Computed values

At the PBE level, Ga5Al3N8 (Cm) shows a calculated band-gap energy of 2.55 eV.